First-principles data

r²SCAN run on monoclinic Sc2Pd4ZnIn (C2) finished: mean atomic volume = 17 Å³ per atom
r²SCAN+D3(BJ) run on tetragonal O (oxygen) (P42/mnm), at 4.5 GPa finished: maximum site-projected spin moment = 0.657 μ_B
GGA-PBEsol run on monoclinic Ca4H6BrCl (C2/m), +1.5% uniaxial deformation along [010] finished: directionally averaged hole effective mass (harmonic mean) = 0.205 mₑ, strain energy = 0.532 meV per atom, longitudinal stress in uniaxial tension (+) or compression (−) = 1.093 GPa
PET-OMat-S (machine-learned potential) run on La4ZnCdAs8 (I-42m) finished: mean atomic volume = 25 Å³ per atom
r²SCAN+rVV10 run on SnS2O8 (C2/m), at 2 GPa finished: mean atomic volume = 12 Å³ per atom
HSEsol run on orthorhombic NbMo6 (Fmmm) finished: calculated E_gap = 0.0 eV
GGA-PBEsol run on orthorhombic VGe2 (vanadium digermanide) (Fddd) finished: DOS within ~0.4 eV of EF = 0.535 states/eV per atom
PET-OMat-S (machine-learned potential) run on cubic Cs2InBiBr6 (Fm-3m), biaxially strained by -2% in the (001) plane finished: strain energy = 3.947 meV per atom, ⟨σ∥⟩ (tension positive) = -0.783 GPa
r²SCAN run on ZnTiN2 (I-42d) finished: ΔEf = -1.1 eV/atom
HSE run on tetragonal CoIr3 (I4/mmm) finished: calculated E_gap = 0.0 eV
HSE06+D3(BJ) run on C8H6N2O2Te4 (P-1), -3% biaxial strain in the (010) plane finished: DOS within ~0.4 eV of EF = 0.066 states/eV per atom
optB86b-vdW run on Zr3In2Ga (P4/mmm), -0.75% uniaxial strain along [100] finished: calculated E_gap = 0.0 eV